Simulation summary

Task: estimate the DFT-r2SCAN result for orthorhombic Y2RuIrZn (space group Imm2, orthorhombic).
Answer: volume per atom 19.9 Å³/atom